MoCl₅ precursor or reactant on a fluorinated α-Al₂O₃(0001) surface with 15.3 bridging fluorine atoms per nm² (molecular adsorption, coverage 0.73 nm⁻²) was studied in r²SCAN+rVV10, where its closest nonbonded contact between adsorbate Cl and surface Al equals 3.84 Å and its largest change in d(Mo–Cl) from the free to the adsorbed molecule equals 0.054 Å.